First-principles data

[HSE06] Cd3HgSe4 in Pm, no. 6, Ga_Cd (site 1 of 3), 1/12 substitution: calculated largest energy gap near the Fermi level = 0.866 eV, calculated highest occupied to lowest unoccupied eigenvalue gap = 0.000 eV
[rev-vdW-DF2] Zn2In2S5 in R3m, no. 160, P_S (next to 1 Zn), 1/20 substitution (remark: doubtful: the moment doesn't fit the electron count, so bands are partly filled on this k-mesh): calculated largest energy gap near the Fermi level = 0.289 eV, calculated highest occupied to lowest unoccupied eigenvalue gap = 0.000 eV; vs measured: undoped Zn2In2S5 (IIIa, R3m): band gap = 2.62 eV (300 K, direct, E perpendicular to c, reflection)
[r2SCANh] BaPd2S4 in P21/m, no. 11, Se_S (next to 1 S), 1/32 substitution: calculated largest energy gap near the Fermi level = 1.709 eV, calculated highest occupied to lowest unoccupied eigenvalue gap = 1.709 eV
[HSE06] Be2Zn3Se5 in R3m, no. 160: calculated largest energy gap near the Fermi level = 2.963 eV, calculated highest occupied to lowest unoccupied eigenvalue gap = 2.963 eV
[HSE12] KSn2I5 in Fmmm, no. 69, Al_Sn, 1/8 substitution: calculated largest energy gap near the Fermi level = 1.528 eV, calculated highest occupied to lowest unoccupied eigenvalue gap = 1.528 eV, total magnetic moment per cell = 1 μB, largest on-site spin moment = 0.351 μB
[HSE06] Al3BP3Sb in Amm2, no. 38: calculated largest energy gap near the Fermi level = 1.380 eV, calculated highest occupied to lowest unoccupied eigenvalue gap = 1.380 eV
[B3LYP] Al6AsSb5 in C2: calculated largest energy gap near the Fermi level = 2.335 eV, calculated highest occupied to lowest unoccupied eigenvalue gap = 2.335 eV
[HLE16] ullmannite-type IrSbSe in P213, no. 198, Sn_Sb, 1/8 substitution: calculated largest energy gap near the Fermi level = 0.579 eV, calculated highest occupied to lowest unoccupied eigenvalue gap = 0.000 eV